With r2SCAN ΔSCF on r2SCAN+rVV10 geometries, we obtain for a surface W atom (bonded to 10 W, and to O of the adsorbate; 0.2 Å above the adsorbate-free surface's top heavy atom) beside reacted WOCl4 (split into ClOW (on W) and 3 × Cl (on W)) on clean W(110) surface (areal coverage of 0.88 per square nanometer) (remark: its lab check passed, but had no case like this; other products may be lower) a core-level W 4f7/2 binding energy (from the Fermi level, calibrated to one measured line) of 31.73 eV, a core-level W 4f7/2 binding-energy shift (relative to the substrate's own line) of 0.34 eV, an initial-state part of the W 4f7/2 shift (relative to the substrate's own line) of 0.45 eV and a final-state (screening) part of the W 4f7/2 shift (relative to the substrate's own line) of -0.11 eV. Calculations on a W atom (in F4H3N2W; bonded to 4 F and 2 N, and to O of the surface) of the adsorbed product of the step O-WF5* + N2H4 → O-WF4(NHNH2)* + HF (earlier: WF6 binds at O-H and loses F as HF) on (101) face of alpha-cristobalite SiO2 carrying 4.9 hydroxyls per square nanometre as single silanols (areal coverage of 0.61 per square nanometer) with HSE06 ΔSCF on r2SCAN+rVV10 geometries (remark: its lab check passed, but had no case like this; its calibration, in a metal, may not carry over; the product may have lower forms; less sure, as electrons probably drifted into a level that the hole pulls down; functionals disagree widely; less sure for a transition metal in a compound) yield a core-level W 4f7/2 binding energy (from the vacuum level of the adsorbate-free surface, calibrated to one measured line) of 42.97 eV.